Computed values

r²SCAN gives In<sub>2</sub>Ba<sub>4</sub>P [I4/mmm] an interband ε2 (0.5 eV) of 18, an interband ε2 (0.75 eV) of 17, an interband ε2 (1 eV) of 16, an interband ε2 (1.25 eV) of 11, an interband ε2 (1.5 eV) of 10 and an interband ε2 (2 eV) of 7.4.